Calculated properties

Within PBE0-D3(BJ)//ωB97X-D3(BJ), gaseous MoCl3(OiPr) (name: trichloro(isopropoxo)molybdenum) (remark: not checked against measurements) is found to have a first vertical ionization energy of 8.19 eV, an adiabatic ionization energy of 7.82 eV, a vertical electron affinity of 1.33 eV, an adiabatic electron affinity EA_ad of 2.25 eV and an E(neutral) − E(anion) at the anion's equilibrium geometry of 3.13 eV.
the surface reaction Al(acac)(CH3)(ads) → Al(CH3)(ads) + acac(ads) on CoAl(110) with Al/Co termination (acac: acetylacetonate) was studied in harmonic transition-state theory on RPBE//rev-vdW-DF2 (remark: the saddle has no imaginary mode on a rigid slab; DFT didn't follow the whole path), where its log10 of the reverse rate coefficient in s⁻¹ per surface site at 300 °C, for unit coverages of the reacting species equals 8.2.
PH3 on the chlorinated monoclinic HfO2(-111) slab, terminal Cl at 2.3 nm⁻² and bridging Cl at 6.9 nm⁻² (intact molecule, surface coverage 0.76 nm^-2) was studied in HSE06-D3//r2SCAN+rVV10 (remark: not checked against measurements), where its E_ad (negative values indicate attraction to the surface) equals -0.32 eV.
Te on O's site in monoclinic ZrO2 (P21/c) (on the O site with 3 Zr neighbours at a mean 2.09 Å, net spin 1 μB at charge +1 and 0 μB at charge 0) was studied in DD-r2SCAN + one-dimensional multiphonon theory with HSE06 coupling (remark: it has rearranged away from the named sites; one charge is never the lowest (negative U); other routes probably dominate; such values missed their lab check badly, and real capture can be far faster), where its σ_n (direct multiphonon, 300 K, q = +1) equals 1.5e-21 cm².
Within r2SCAN-D4//ωB97X-D3(BJ), the gas-phase dissociative ionization e⁻ + Rh(acac)(C4H6) → Rh(C4H6)⁺ + acac + 2 e⁻ (acac: acetylacetonato, ligand: butadiene) (remark: not checked against measurements) is found to have a 0 K thermochemical threshold energy of 10.72 eV.
An interstitial B atom in beta-SiC was studied in DD-RSH-CAM (remark: a lower state may be missing; this method missed its lab check), where its highest stable charge state equals 3 e and its minimum stable charge state equals 0.00 e.
The band of the symmetric N-H stretch of weakly hydrogen-bonded NH2 bonded to Al and Mo (one mode per cell) at the reacting site after the step N-H* + MoO2Cl2 → N-MoO2Cl* + HCl on AlN(10-10) with NH2 and H coadsorbed one per site on all first-layer Al and N atoms respectively (0.9 nm² surface cell) was studied in r2SCAN+rVV10 (remark: the product may have lower forms), where its harmonic frequency equals 3375 cm⁻¹ and its harmonic frequency with H replaced by D equals 2444 cm⁻¹.
Within r2SCAN+rVV10 on rev-vdW-DF2 geometries, an ordered monolayer of the carboxylic acid C9H18O2 (R-COOH → RCOO* + ½ H2, R = octyl) on bare Cu(100) (5.26 molecules per nm², 2 per cell) (remark: not checked against measurements) is found to have an average reaction energy per adsorbate (uncoated surface and gas as reference, negative = favourable) of -1.80 eV and a bare-substrate work function of 4.66 eV.
Within DD-PBE0 on HSE06 geometries, Al substituting for Zr in ordered Hf0.5Zr0.5O2 (Pc) (polar orthorhombic phase, Hf and Zr in alternate (001) planes, charge 0, spin 1/2, about C1 symmetry, nucleus: Al with 6 O at 1.92 to 2.00 Å, part of the defect, 1.97 Å from the atom with the most spin) (remark: a lower, rearranged state exists; the isotropic part lacks core polarization) is found to have a ²⁷Al isotropic hyperfine coupling constant of -24.4 MHz and a ²⁷Al dipolar hyperfine coupling b (A_∥ = a_iso + 2b) of 0.94 MHz.
An O atom (bonded to 1 In, 1 Ga and 1 Zn; 3.05 Å from the defect) at an O vacancy holding one H (charge +1; as H on metal; the missing O was bonded to 1 In and 2 Zn; nearest metals Zn at 1.9 Å, In at 2.1 Å, Zn at 2.4 Å, Zn at 3.0 Å and Zn at 3.0 Å) in amorphous InGaZnO_x (In/Ga/Zn molar ratio 1/3/6) was studied in DFT (r2SCAN) (remark: such values missed their lab check; a learned potential made the glass), where its ¹⁷O quadrupolar coupling constant C_Q equals 5.25 MHz and its asymmetry η_Q of the quadrupole coupling tensor equals 0.47.
P substituting for Ge next to a Si-site vacancy in zinc-blende Si0.5Ge0.5 (an ordered alloy, charge -1, spin 1, about C3v symmetry, nucleus: Si with 4 Ge at 2.40 to 2.41 Å, 2.41 Å from the atom with the most spin, mean of 3 alike) was studied in PBEsol on HSE06 geometries (remark: the ground state is unsure; the isotropic part lacks core polarization), where its ²⁹Si Fermi contact term equals -4.00 MHz and its anisotropic ²⁹Si hyperfine constant b (A∥ = a + 2b) equals -0.94 MHz.
TiN (Fm-3m) (tensile axis ∥ [221], all other σ_ij = 0) was studied in DFT (r2SCAN) (remark: past the first instability in r2SCAN), where its strain perpendicular to both the pulling direction and [1-10] at 30% axial extension equals -5.4 %, its strain perpendicular to both the pulling direction and [1-10] at 32.5% axial extension equals -5.8 %, its strain perpendicular to both the pulling direction and [1-10] at 35% axial extension equals -6.0 % and its strain perpendicular to both the pulling direction and [1-10] at 37.5% axial extension equals -6.3 %.
Within DFT (r2SCAN), Ta at the Mo(110)/α-quartz SiO2(0001) coincidence interface with O-terminated SiO2 (most stable solute position, Γ = 1/1.19 atoms/nm², 17:6 interface supercell, twisted by 4.7°, SiO2 lattice strained -0.9% and -4.3%) (remark: an idealized interface, with no sites tried inside the SiO2; the partner has distorted) is found to have a shortest Ta-O distance from the solute of 2.20 angstrom, a shortest Ta-Mo distance from the solute of 2.71 angstrom, a shortest Ta-Si distance from the solute of 2.90 angstrom, a Bader charge on the Ta solute atom of 1.21 e and a Voronoi polyhedral volume of the Ta solute atom of 14.5 Å³.
Within ωB97M-V/SMD//B3LYP-D4, the oxidation of the Ge-Sn bond in the GeSn cluster model GeF3-SnH3 by aqueous peracetic acid (3 extra explicit H2O, [etchant] = 1 M, multistep oxidation pathway) (remark: this method missed its lab check; no saddle was found, so a constrained structure stands in for it) is found to have an electronic energy of the Sn–O bond-forming first transition state with respect to the separated reactants of -8.5 kJ mol⁻¹.
CH2CH* decomposition to CH2* + CH* on an Si-terminated PtSi(011) slab with axes labelled so that b < a < c was studied in harmonic transition-state theory on RPBE//rev-vdW-DF2 (remark: the surface itself rearranges), where its log10 of the reverse rate coefficient in s⁻¹ per surface site at 300 °C, for unit coverages of the reacting species equals 6.1.
A free-standing 0.5 nm thick (100) film of Ta (Im-3m) (3 atomic layers) was studied in RPBE on rescaled r2SCAN geometries (remark: this method missed its lab check on elements' work functions), where its electron work function equals 3.59 eV.